Relaxed structures from a DFT study of Si at the coherent interface of Cu(111) with two sheets of h-BN

They can include metastable forms and reference structures, such as a clean host or a free molecule. Learned potentials proposed many of the starting structures, and made any amorphous part.

A slab (B24Cu84N24Si), relaxed in r2SCAN+rVV10 with the first 36 atoms held:
133
Lattice="7.5523 4.3603 0 -7.5523 4.3603 0 0 0 31.69" pbc="T T F"
B -1.234 2.165 9.799
B 1.283 2.165 9.799
N -2.493 2.891 9.792
N 0.024 2.891 9.792
N 2.542 2.891 9.792
B -5.011 4.345 9.799
B -2.493 4.345 9.799
B 0.024 4.345 9.799
B 2.542 4.345 9.799
B 5.059 4.345 9.799
N -6.269 5.071 9.792
N -3.752 5.072 9.792
N -1.234 5.072 9.792
N 1.283 5.072 9.792
N 3.801 5.072 9.792
N 6.318 5.072 9.792
B -3.752 6.525 9.799
B -1.234 6.525 9.799
B 1.283 6.525 9.799
B 3.801 6.525 9.799
N -2.493 7.251 9.792
N 0.024 7.252 9.792
N 2.542 7.252 9.792
B 0.024 8.705 9.799
Cu -2.493 2.891 12.914
Cu 0.024 2.891 12.914
Cu 2.542 2.891 12.914
Cu -6.269 5.071 12.914
Cu -3.752 5.072 12.914
Cu -1.234 5.072 12.914
Cu 1.283 5.072 12.914
Cu 3.801 5.072 12.914
Cu 6.318 5.072 12.914
Cu -2.493 7.251 12.914
Cu 0.024 7.252 12.914
Cu 2.542 7.252 12.914
Si -1.233 2.164 4.308
N -1.234 2.164 6.375
B -2.522 2.908 6.434
B 0.054 2.908 6.432
B 6.318 5.037 6.432
N 1.291 2.163 6.511
B 2.547 2.891 6.53
N -5.01 4.344 6.525
N 2.542 4.344 6.525
N 5.054 4.339 6.512
N -2.495 4.352 6.512
N 0.027 4.352 6.512
B -6.264 5.068 6.518
B -3.754 5.075 6.53
B -1.234 5.077 6.518
B 1.286 5.075 6.53
B 3.796 5.068 6.518
N -3.752 6.525 6.538
N -1.234 6.525 6.525
N 1.283 6.525 6.538
N 3.793 6.523 6.512
B -2.495 7.247 6.53
B 0.027 7.247 6.53
B 2.537 7.252 6.53
N 0.03 8.699 6.511
Cu -1.234 2.165 14.949
Cu 1.283 2.165 14.949
Cu -5.011 4.345 14.949
Cu -2.493 4.345 14.949
Cu 0.024 4.345 14.949
Cu 2.542 4.345 14.949
Cu 5.059 4.345 14.949
Cu -3.752 6.525 14.949
Cu -1.234 6.525 14.949
Cu 1.283 6.525 14.949
Cu 3.8 6.525 14.949
Cu 0.024 8.705 14.949
Cu -2.488 1.441 17
Cu 0.03 1.441 17
Cu -6.264 3.621 17
Cu -3.746 3.621 17
Cu -1.229 3.621 17
Cu 1.289 3.621 17
Cu 3.806 3.621 17
Cu -5.005 5.802 17
Cu -2.488 5.802 17
Cu 0.03 5.802 17
Cu 2.547 5.802 17
Cu -1.229 7.982 17
Cu -1.231 0.714 19.057
Cu -5.007 2.894 19.057
Cu -2.489 2.894 19.057
Cu 0.028 2.894 19.057
Cu 2.546 2.894 19.057
Cu -6.265 5.074 19.057
Cu -3.748 5.074 19.057
Cu -1.231 5.074 19.057
Cu 1.287 5.074 19.057
Cu 3.804 5.074 19.057
Cu -2.489 7.254 19.057
Cu 0.028 7.254 19.057
Cu -3.748 2.167 21.114
Cu -1.23 2.167 21.114
Cu 1.287 2.167 21.114
Cu -7.524 4.347 21.114
Cu -5.006 4.347 21.114
Cu -2.489 4.347 21.114
Cu 0.028 4.347 21.114
Cu 2.546 4.347 21.114
Cu 5.063 4.347 21.114
Cu -3.748 6.528 21.114
Cu -1.23 6.528 21.114
Cu 1.287 6.528 21.114
Cu -2.484 1.443 23.165
Cu 0.034 1.443 23.165
Cu -6.26 3.624 23.165
Cu -3.743 3.624 23.165
Cu -1.225 3.624 23.165
Cu 1.292 3.624 23.165
Cu 3.81 3.624 23.165
Cu -5.001 5.804 23.165
Cu -2.484 5.804 23.165
Cu 0.034 5.804 23.165
Cu 2.551 5.804 23.165
Cu -1.225 7.984 23.165
Cu -1.226 0.716 25.204
Cu -5.002 2.896 25.204
Cu -2.484 2.897 25.204
Cu 0.033 2.896 25.204
Cu 2.55 2.897 25.204
Cu -6.261 5.077 25.204
Cu -3.743 5.077 25.204
Cu -1.226 5.077 25.204
Cu 1.292 5.077 25.204
Cu 3.809 5.077 25.204
Cu -2.485 7.257 25.204
Cu 0.033 7.257 25.204

A slab (B24Cu84N24Si, net moment 2 μB), relaxed in r2SCAN+rVV10 with the first 36 atoms held:
133
Lattice="7.5523 4.3603 0 -7.5523 4.3603 0 0 0 31.69" pbc="T T F"
B -1.234 2.165 9.799
B 1.283 2.165 9.799
N -2.493 2.891 9.792
N 0.024 2.891 9.792
N 2.542 2.891 9.792
B -5.011 4.345 9.799
B -2.493 4.345 9.799
B 0.024 4.345 9.799
B 2.542 4.345 9.799
B 5.059 4.345 9.799
N -6.269 5.071 9.792
N -3.752 5.072 9.792
N -1.234 5.072 9.792
N 1.283 5.072 9.792
N 3.801 5.072 9.792
N 6.318 5.072 9.792
B -3.752 6.525 9.799
B -1.234 6.525 9.799
B 1.283 6.525 9.799
B 3.801 6.525 9.799
N -2.493 7.251 9.792
N 0.024 7.252 9.792
N 2.542 7.252 9.792
B 0.024 8.705 9.799
Cu -2.493 2.891 12.914
Cu 0.024 2.891 12.914
Cu 2.542 2.891 12.914
Cu -6.269 5.071 12.914
Cu -3.752 5.072 12.914
Cu -1.234 5.072 12.914
Cu 1.283 5.072 12.914
Cu 3.801 5.072 12.914
Cu 6.318 5.072 12.914
Cu -2.493 7.251 12.914
Cu 0.024 7.252 12.914
Cu 2.542 7.252 12.914
Si -1.235 2.168 4.18
N -1.235 2.168 6.348
B -2.519 2.909 6.443
B 0.049 2.909 6.444
B 6.317 5.045 6.444
N 1.287 2.167 6.519
B -5.015 2.895 6.531
B 2.544 2.895 6.531
N -5.012 4.348 6.526
N 2.542 4.348 6.526
N 5.056 4.344 6.519
N -2.496 4.352 6.519
N 0.025 4.352 6.519
B -6.267 5.073 6.519
B -3.755 5.077 6.531
B -1.235 5.078 6.519
B 1.285 5.077 6.531
B 3.797 5.073 6.519
N -3.753 6.528 6.538
N -1.235 6.528 6.526
N 1.282 6.528 6.538
N 3.795 6.527 6.519
B -2.495 7.251 6.531
B 0.025 7.251 6.531
N 0.026 8.704 6.52
Cu -1.234 2.165 14.949
Cu 1.283 2.165 14.949
Cu -5.011 4.345 14.949
Cu -2.493 4.345 14.949
Cu 0.024 4.345 14.949
Cu 2.542 4.345 14.948
Cu 5.059 4.345 14.949
Cu -3.752 6.525 14.949
Cu -1.234 6.525 14.949
Cu 1.283 6.525 14.949
Cu 3.8 6.525 14.949
Cu 0.024 8.705 14.949
Cu -2.488 1.441 17
Cu 0.03 1.441 17
Cu -6.264 3.621 17
Cu -3.747 3.621 17
Cu -1.229 3.621 17
Cu 1.288 3.621 16.999
Cu 3.806 3.621 17
Cu -5.005 5.801 17
Cu -2.488 5.801 17
Cu 0.03 5.801 16.999
Cu 2.547 5.801 16.999
Cu -1.229 7.981 17
Cu -1.231 0.713 19.056
Cu -5.007 2.893 19.056
Cu -2.49 2.893 19.056
Cu 0.028 2.893 19.056
Cu 2.545 2.893 19.056
Cu -6.266 5.073 19.056
Cu -3.748 5.073 19.056
Cu -1.231 5.073 19.056
Cu 1.286 5.073 19.056
Cu 3.804 5.073 19.056
Cu -2.49 7.254 19.056
Cu 0.028 7.254 19.056
Cu -3.748 2.166 21.114
Cu -1.231 2.166 21.114
Cu 1.287 2.166 21.114
Cu -7.524 4.347 21.114
Cu -5.007 4.347 21.114
Cu -2.489 4.347 21.114
Cu 0.028 4.347 21.114
Cu 2.545 4.347 21.114
Cu 5.063 4.347 21.114
Cu -3.748 6.527 21.114
Cu -1.231 6.527 21.114
Cu 1.287 6.527 21.114
Cu -2.484 1.443 23.165
Cu 0.033 1.443 23.165
Cu -6.261 3.623 23.165
Cu -3.743 3.623 23.165
Cu -1.226 3.623 23.165
Cu 1.292 3.623 23.165
Cu 3.809 3.623 23.165
Cu -5.002 5.803 23.165
Cu -2.484 5.803 23.165
Cu 0.033 5.803 23.165
Cu 2.551 5.803 23.165
Cu -1.226 7.983 23.165
Cu -1.226 0.716 25.203
Cu -5.003 2.896 25.203
Cu -2.485 2.896 25.203
Cu 0.032 2.896 25.203
Cu 2.55 2.896 25.203
Cu -6.261 5.076 25.203
Cu -3.744 5.076 25.203
Cu -1.226 5.076 25.203
Cu 1.291 5.076 25.203
Cu 3.809 5.076 25.203
Cu -2.485 7.256 25.203
Cu 0.032 7.256 25.203
